Calculated properties

Task: estimate the HSE06 result for aluminum replacing hafnium paired with aluminum replacing hafnium in monoclinic hafnium(IV) oxide.
Answer: defect magnetic moment μ in the q = 0 state 0 Bohr magnetons and defect magnetic moment μ in the q = -2 state 0 Bohr magnetons